With r²SCAN, we obtain for a tetragonal CaHfIr(100) slab (P4/nmm) (film thickness 4.5 Å) a surface energy of 1.07 J/m². Calculations on an orthorhombic Al3Ni5(100) slab (Pbam) (film thickness 12.4 Å) with PBEsol yield a calculated band gap of 0.00 eV. Calculations on CoPd (P-3m1) with PBEsol+DMFT yield a largest lasting moment of a d shell in the paramagnet of 1.493 μB, a largest instantaneous moment of a d shell of 1.878 μB and a mass enhancement of the quasiparticles of 3.220. With r²SCAN, we obtain for a neutral Zn vacancy (V_Zn) (site 1 of 5) in tetragonal Ag3TiZn12 (P4/mmm) (32-site supercell) a mean outward shift of the defect site's first shell of neighbours of -0.051 Å and a largest shift of a host atom of 0.079 Å. With rVV10, we obtain for Te at the As position (Te_As) (next to 3 Al and 1 In) in monoclinic Al3As2In5Sb6 (Pm) (1 of 4 replaced) a calculated gap between filled and empty levels of 0.000 eV. With HSE06, we obtain for tetragonal KLi2RbTe2 (P4mm) an elastic Debye temperature of 191.8 K. Calculations on Se substituting for Cl in Cs2AgInCl6 (I4/mmm) (1 in 18) with HSE06 yield a calculated widest gap near the Fermi level of 1.238 eV, a calculated gap between filled and empty levels of 0.000 eV, a net spin moment of the cell of 1 μB and a largest spin moment on one atom of 0.685 μB. Calculations on an orthorhombic BiNbO4(110) slab (Cmc21) (film thickness 3.8 Å) with SevenNet-0 (machine-learned potential) yield a surface energy of 0.34 J/m².